## TaNbC2 in P4/nmm, (100) surface, 6.3 Å film
GGA-PBEsol results
density of states N(E) averaged over approximately E_F ± 0.2 eV: 0.420 states/eV per atom